Simulation summary

Compound	Symmetry	Case	Theory	Remark	Result	measured
NbHfSe4	R3m, No. 160	compare: mixture	BEEF-vdW	-	BEEF-vdW formation energy -1.036 eV atom⁻¹; BEEF-vdW ensemble standard deviation of the formation energy 0.101 eV atom⁻¹; ensemble spread of the energy of decomposition into competing phases 4 meV/atom; share of ensemble functionals that energetically favor it over the mixture of competing phases 0.0 %	-
CsIF	I4/mmm, No. 139	compare: mixture	BEEF-vdW	relaxed again to a volume 15% larger than its try's	BEEF-vdW formation energy -1.881 eV atom⁻¹; BEEF-vdW ensemble standard deviation of the formation energy 0.138 eV atom⁻¹; ensemble spread of the energy of decomposition into competing phases 17 meV/atom; share of ensemble functionals that energetically favor it over the mixture of competing phases 56 %	-
Ni2NbSi2	I4/mmm, No. 139	compare: mixture	BEEF-vdW	-	BEEF-vdW formation energy -0.556 eV atom⁻¹; BEEF-vdW ensemble standard deviation of the formation energy 0.147 eV atom⁻¹; ensemble spread of the energy of decomposition into competing phases 22 meV/atom; share of ensemble functionals that energetically favor it over the mixture of competing phases 1 %	-
PaCI	P4/nmm	compare: elements	BEEF-vdW	-	BEEF-vdW formation energy -0.803 eV atom⁻¹; BEEF-vdW ensemble standard deviation of the formation energy 0.112 eV atom⁻¹	-
NiScAs	P-62m, No. 189	compare: structure	BEEF-vdW	-	BEEF-vdW formation energy -0.946 eV atom⁻¹; BEEF-vdW ensemble standard deviation of the formation energy 0.129 eV atom⁻¹; ensemble standard deviation of the energy relative to the lower-energy structure reported in its trial 5 meV/atom; fraction of the ensemble placing it below the lower-energy structure in its trial report 0.0 %	-
VIr2	Pnma	compare: mixture	BEEF-vdW	-	BEEF-vdW formation energy -0.450 eV atom⁻¹; BEEF-vdW ensemble standard deviation of the formation energy 0.067 eV atom⁻¹; ensemble spread of the energy of decomposition into competing phases 6 meV/atom; share of ensemble functionals that energetically favor it over the mixture of competing phases 0.0 %	-
Re3OsN	P63mc	compare: mixture	BEEF-vdW	-	BEEF-vdW formation energy 0.003 eV atom⁻¹; BEEF-vdW ensemble standard deviation of the formation energy 0.067 eV atom⁻¹; ensemble spread of the energy of decomposition into competing phases 9 meV/atom; share of ensemble functionals that energetically favor it over the mixture of competing phases 1 %	-
Ta3Mo3BP2	P-62m	compare: mixture	BEEF-vdW	-	BEEF-vdW formation energy -0.625 eV atom⁻¹; BEEF-vdW ensemble standard deviation of the formation energy 0.135 eV atom⁻¹; ensemble spread of the energy of decomposition into competing phases 56 meV/atom; share of ensemble functionals that energetically favor it over the mixture of competing phases 62 %	-
orthorhombic Ni2Si	-	compare: elements	BEEF-vdW	-	BEEF-vdW formation energy -0.516 eV atom⁻¹; BEEF-vdW ensemble standard deviation of the formation energy 0.140 eV atom⁻¹	formation enthalpy -34.1 kcal/mol (orthorhombic, 298 K)
TaBa2TlO6	Fm-3m, No. 225	compare: mixture	BEEF-vdW	-	BEEF-vdW formation energy -2.445 eV atom⁻¹; BEEF-vdW ensemble standard deviation of the formation energy 0.265 eV atom⁻¹; ensemble spread of the energy of decomposition into competing phases 12 meV/atom; share of ensemble functionals that energetically favor it over the mixture of competing phases 75 %	-
HfBi2O4F2	I4/mmm, No. 139	compare: mixture	BEEF-vdW	-	BEEF-vdW formation energy -2.368 eV atom⁻¹; BEEF-vdW ensemble standard deviation of the formation energy 0.229 eV atom⁻¹; ensemble spread of the energy of decomposition into competing phases 12 meV/atom; share of ensemble functionals that energetically favor it over the mixture of competing phases 0.0 %	-